OCHNCHC(O)O* dissociation into CHNCHO* and CO2* on Cu(111); r²SCAN+rVV10//rev-vdW-DF2 (remark: the same calculation in rev-vdW-DF2 missed its lab check); reaction barrier measured from the adsorbed reactant 1.13 eV
O/GaN(0001) (top Ga atoms 3/4 NH2, 1/4 NH3), adsorbate loading of 0.95 per nm²; r²SCAN+rVV10 (remark: not checked against measurements; the slab has an unscreened polarization field); adsorption energy (negative if bound) -2.83 eV; adsorption energy relative to ½ O2 0.00 eV
I⁻ formation from gaseous BiI2 by electron-induced ion-pair dissociation, leaving BiI⁺; PBE0-D3(BJ)//ωB97X-D3(BJ) (remark: not checked against measurements); thermochemical onset at 0 K 6.65 eV
reaction Ru(PhEt)(chd)* + O* → Ru(cyclo[C(CHCH3)CHCHCHCHCH])(chd)* + OH* on Ru(10-11), PhEt: ethylbenzene, chd: 1,3-cyclohexadiene; harmonic transition-state theory on optB88-vdW//rev-vdW-DF2 (remark: the same calculation in rev-vdW-DF2 missed its lab check on barriers); base-10 logarithm of the per-site forward rate constant in s⁻¹ at 200 °C and unit coverages -2.6; base-10 logarithm of the per-site forward rate constant in s⁻¹ at 300 °C and unit coverages 0.2; base-10 logarithm of the per-site forward rate constant in s⁻¹ at 400 °C and unit coverages 2.1; log10 of the site-normalized backward rate constant in s⁻¹ at unit coverages, 300 °C -24.0
the reaction cyclo[C(CH2CH3)(SiCl2)CHCHCHCH]* → cyclo[C(CH2CH3)(SiCl)CHCHCHCH]* + Cl* on Ru/Si-terminated CsCl-type RuSi(110); harmonic transition-state theory on r²SCAN+rVV10//rev-vdW-DF2 (remark: the same calculation in rev-vdW-DF2 missed its lab check on barriers); log10 of the forward rate constant in s⁻¹ at 200 °C 5.4; log10 of the forward rate constant in s⁻¹ at 300 °C 6.6; log10 of the forward rate constant in s⁻¹ at 400 °C 7.5; log10 of the site-normalized backward rate constant in s⁻¹ at unit coverages, 300 °C 9.0
NiCl2(10-14), reaction Ni(NMe3)* + 2 Cl* → Ni vacancy + NiCl2(NMe3)(g) at a top Ni atom (originally bonded to 5 Cl), 1.44 nm² cell; ωB97M-V//r²SCAN+rVV10 (remark: not checked against measurements); desorption energy of the volatile etch product 3.34 eV
wurtzite ZnO, Ni incorporated on the Zn sublattice, charge +1, spin 3/2, about C3v symmetry, nucleus: O with 4 Zn at 1.96 to 1.98 Å, 4.94 Å from the atom with the most spin, mean of 3 alike; PBEsol on HSE06 geometries; ¹⁷O isotropic hyperfine coupling constant -0.60 MHz; electron–nuclear dipolar coupling constant T for ¹⁷O (A∥ = A_iso + 2T) -0.50 MHz; quadrupolar coupling constant χ of oxygen-17 -0.35 MHz; spin-up minus spin-down electron count in the atom's Voronoi cell 0.008 electrons
gas-phase dissociative ionization e⁻ + HfMeF2 → HfMeF⁺ + F + 2 e⁻; B2GP-PLYP-D3(BJ)//ωB97X-D3(BJ) (remark: not checked against measurements); thermochemical onset at 0 K 13.73 eV